* hexagonal Pd2CuBi [P-6m2, No. 187]: GGA-PBEsol D(E) averaged from about 0.2 eV below to about 0.2 eV above EF 0.440 states/eV per atom, Fermi velocity averaged over the Fermi surface 6.555 10⁵ m/s
* orthorhombic Ca2Cr2O5 [Pbam, No. 55], (001)-plane biaxial strain: -2%: r²SCAN (remark: not the ground state) longest O bond length in the first coordination shell 1.989 Å, (001) out-of-plane strain 1.470 %
* monoclinic Co2Au2In3Al3 [Pm, No. 6], +2.4% (001) biaxial strain, out-of-plane dimension fixed: MACE-MPA-0 (machine-learned potential) elastic strain energy 14.19 meV atom⁻¹, ⟨σ∥⟩ (tension positive) 4.900 GPa
* trigonal Hg3SeTe2 [P3m1, No. 156]: GGA-PBEsol ΔHf -0.15 eV/atom
* tetrataenite (NiFe), +1.5% [001] uniaxial strain, lateral dimensions fixed: GGA-PBE lowest Γ-point phonon frequency excluding acoustic modes (imaginary reported as negative) 192.7 cm-1
* tetragonal Ba2RuNbO6 [P4/mmm, No. 123]: GGA-PBE mean atomic volume 13.6 Å^3/atom
* ScGaGeSiO7 [P1], -3% biaxial strain in the (001) plane: r²SCAN effective mass of electrons 0.49 m0
* rhombohedral Ge3Si3N8 [R3, No. 146], +1.5% [0001] uniaxial strain, lateral dimensions fixed: GGA-PBE (remark: doubtful) hole effective mass mh* harmonically averaged over directions 1.341 m0, elastic strain energy 3.079 meV atom⁻¹